Simulation summary

According to DD-PBE0 on HSE06 geometries, the Hf-Si pair (Hf_Al–Si_Al) in corundum (aluminum(III) oxide) (charge +1, spin 1/2, about C3 symmetry, nucleus: Al with 6 O at 1.83 to 2.05 Å, 3.37 Å from the atom with the most spin, mean of 3 alike) (remark: this charge is never the stable one) has a ²⁷Al quadrupolar coupling constant of 3.92 MHz and a net unpaired spin inside the atomic Voronoi polyhedron of 0.002 electrons.